Hg2Cd3SeS4 in I-4m2 by r²SCAN -> density ρ 5.97 g/cm^3, signed distance to the hull of all other phases (positive above) 14 meV/atom, crystal binding energy relative to isolated atoms 2.42 eV atom⁻¹
Hf₄N₅ in I4/m, Ag in dilute solid solution by LDA -> enthalpy of dissolution per Ag atom 2.57 eV, solution energy of Ag at the solubility limit 2.57 eV, ΔV_rel(Ag) 6.3 Å^3
Sr₂NbO₄Cl in Pbcm by r²SCAN -> high-frequency dielectric constant ε∞ (r2SCAN) 3.09
Ba₂Bi₂O₅ in P2₁/c by an optimally tuned hybrid with spin-orbit coupling -> calculated Eg 3.18 eV
Zr₅NiGe₃ in P6₃/mcm, (101̄0) surface plane, nonmagnetic calculation by r²SCAN -> specific surface energy 1.50 J/m^2
Cu₂InAlTe₄ in I4̄ by an optimally tuned hybrid with spin-orbit coupling -> calculated Eg 1.56 eV
Sc₂SiTe in I4₁/amd by r²SCAN+rVV10 -> volume per atom 23.0 Å³/atom
α-barium hexafluorozirconate by r²SCAN+rVV10 -> G 20 GPa, Young's modulus 54 GPa
delafossite AgAlO2 in R-3m by r²SCAN+rVV10 -> E_form -2.22 eV atom⁻¹
LiHf3N4 in I4/mmm, neutral N vacancy by r²SCAN -> total magnetic moment change ΔM upon vacancy formation 0.00 μB
RbY₃O₅ in Pnma by r²SCAN -> G 33 GPa, Young's modulus 86 GPa
Bi₃Nb₁₂VO₃₆ in P1 by r²SCAN -> density ρ 5.88 g/cm^3, signed distance to the hull of all other phases (positive above) 33 meV/atom, crystal binding energy relative to isolated atoms 6.32 eV atom⁻¹
V₂Ru in I4/mmm, (101) surface plane by r²SCAN -> specific surface energy 3.18 J/m^2
Zr3Cu4Si2 in P-62m, (11-21) surface by r²SCAN -> adsorption energy of intact H₂ (r²SCAN) -0.46 eV
luzonite Ga₀.₇₅Al₀.₂₅As by a fit to the RPA's screening (on r²SCAN's bands) -> range-separation parameter of the model dielectric function 1.18 Å⁻¹
W₂₃RuRh₄₈ in Pm by r²SCAN -> B0 310 GPa
Mg16Zr16BN32 in P1, no spin by r²SCAN -> density ρ 5.20 g/cm^3, crystal binding energy relative to isolated atoms 5.80 eV atom⁻¹, Fermi-level density of states 0.152 per eV per atom
Ba₂Mg₁₆Ga in C2/m by r²SCAN -> total magnetic moment per atom 0.00 Bohr magnetons per atom
YZr₄N₄ in C2/m, (312̄) surface plane by r²SCAN (remark: on (31−2), next to Zr) -> H₂ dissociation barrier starting from the gas-phase molecule at the r2SCAN level 0.19 eV, H₂ dissociation barrier relative to the adsorbed molecule at the r2SCAN level 0.35 eV, DFT-r2SCAN transition-state energy for bond cleavage in H₂ 0.19 eV, EFS(H₂ dissociation, adjacent fragments, r²SCAN) -1.16 eV
MgMn₂SnO₆ in R3 by r²SCAN+U -> volume per atom 10.8 Å³/atom
Zn₂C₈O₈N₁₂H₂₀BrCl₃ in P1 by HSE06+D3 -> calculated Eg 5.97 eV
CaV₄O₈ in C2/m by r²SCAN+U -> calculated Eg 0.50 eV
InGa₁₇O₁₈(AsO₄)₆ in P1 by r²SCANh -> total magnetic moment per atom 0.00 Bohr magnetons per atom
ErSiH in Cmcm, (021) surface plane by r²SCAN -> specific surface energy 1.07 J/m^2